DFT results

the gas-phase dissociation ZnH → Zn + H / PBE0-D3(BJ)//ωB97X-D3(BJ) (remark: not checked against measurements) / dissociation energy at 0 K: 0.91 eV
reaction CHF2CHF(g) → C2HF3(g) + H(g), parent molecule: 1,2,2-trifluoroethyl radical / B2GP-PLYP-D3(BJ)//ωB97X-D3(BJ) (remark: not checked against measurements) / dissociation energy at 0 K: 1.84 eV
gas-phase dissociation AsCl2(OEt) → AsCl2 + OEt / PBE0-D3(BJ)//ωB97X-D3(BJ) (remark: not checked against measurements; a structure keeps a stray imaginary mode) / dissociation energy at 0 K: 2.99 eV
reaction TaF3Cl2(g) → TaF3Cl(g) + Cl(g) / PBE0-D3(BJ)//ωB97X-D3(BJ) (remark: not checked against measurements) / dissociation energy at 0 K: 4.15 eV
gas-phase dissociation ZrMeCl3 → ZrCl3 + CH3 / B2GP-PLYP-D3(BJ)//ωB97X-D3(BJ) (remark: not checked against measurements) / dissociation energy at 0 K: 2.99 eV
gas-phase dissociation BH(NHMe)2 → BH(NHMe) + NHMe / PBE0-D3(BJ)//ωB97X-D3(BJ) (remark: not checked against measurements) / dissociation energy at 0 K: 5.09 eV
reaction GeF2Br2(g) → GeFBr2(g) + F(g) / ωB97M-V//ωB97X-D3(BJ) (remark: not checked against measurements) / dissociation energy at 0 K: 5.03 eV
reaction HOCH2CH2OH(g) → HOCH2CH2O(g) + H(g), parent molecule: ethylene glycol / r²SCAN-D4//ωB97X-D3(BJ) (remark: not checked against measurements) / dissociation energy at 0 K: 4.17 eV
reaction SnCl3Br(g) → SnCl3(g) + Br(g) / PBE0-D3(BJ)//ωB97X-D3(BJ) (remark: not checked against measurements) / dissociation energy at 0 K: 2.98 eV
reaction SiF3(SH)(g) → SiF2(SH)(g) + F(g) / PBE0-D3(BJ)//ωB97X-D3(BJ) (remark: not checked against measurements) / dissociation energy at 0 K: 6.58 eV
dissociation of gaseous Y(OH) into Y and OH / PBE0-D3(BJ)//ωB97X-D3(BJ) (remark: not checked against measurements; an atom's spin-orbit lowering may be too small) / dissociation energy at 0 K: 5.43 eV
the gas-phase dissociation ReF → Re + F / CCSD(T)//ωB97X-D3(BJ) (remark: not checked against measurements; includes a large, rough spin-orbit shift; a ground state's spin is unsure) / dissociation energy at 0 K: 4.31 eV
the gas-phase dissociation GaH(OEt) → GaH + OEt / PBE0-D3(BJ)//ωB97X-D3(BJ) (remark: not checked against measurements; a structure keeps a stray imaginary mode) / dissociation energy at 0 K: 2.24 eV
the gas-phase dissociation Ir(CO)(PH3) → Ir(PH3) + CO / ωB97M-V//ωB97X-D3(BJ) (remark: not checked against measurements) / dissociation energy at 0 K: 2.30 eV
gas-phase dissociation BCl2(StBu) → BCl(StBu) + Cl / r²SCAN-D4//ωB97X-D3(BJ) (remark: not checked against measurements) / dissociation energy at 0 K: 4.78 eV
gas-phase dissociation AlMe(NMe2) → AlMe + NMe2 / B2GP-PLYP-D3(BJ)//ωB97X-D3(BJ) (remark: not checked against measurements) / dissociation energy at 0 K: 2.44 eV
reaction InOI(g) → InO(g) + I(g) / PBE0-D3(BJ)//ωB97X-D3(BJ) (remark: not checked against measurements) / dissociation energy at 0 K: 2.16 eV
gas-phase dissociation GeCp2 → GeCp + Cp / PBE0-D3(BJ)//ωB97X-D3(BJ) (remark: not checked against measurements) / dissociation energy at 0 K: 2.75 eV
gas-phase dissociation InF3(OMe2) → InF3 + Me2O / r²SCAN-D4//ωB97X-D3(BJ) (remark: not checked against measurements) / dissociation energy at 0 K: 1.19 eV
reaction InCl2Br(g) → InClBr(g) + Cl(g) / B2GP-PLYP-D3(BJ)//ωB97X-D3(BJ) (remark: not checked against measurements) / dissociation energy at 0 K: 3.57 eV
gas-phase dissociation AlH2Ph → AlH2 + Ph / ωB97M-V//ωB97X-D3(BJ) (remark: not checked against measurements) / dissociation energy at 0 K: 4.06 eV
the gas-phase dissociation ZrF(NMe2) → Zr(NMe2) + F / r²SCAN-D4//ωB97X-D3(BJ) (remark: not checked against measurements; a ground state's spin is unsure) / dissociation energy at 0 K: 6.93 eV
gas-phase dissociation LuMe3 → LuMe2 + CH3 / r²SCAN-D4//ωB97X-D3(BJ) (remark: not checked against measurements) / dissociation energy at 0 K: 2.63 eV
the gas-phase dissociation SO2F → SO2 + F / ωB97M-V//ωB97X-D3(BJ) (remark: not checked against measurements) / dissociation energy at 0 K: 1.78 eV